Simulation summary

Formula	Symmetry	Functional	Remark	Result
RhGa2	No. 123	DFT-PBEsol	without LO-TO splitting	highest phonon wavenumber at q = 0 (without LO–TO splitting) 261 1/cm
CaSe2	No. 15	LDA+SOC	-	calculated band gap 0.3 eV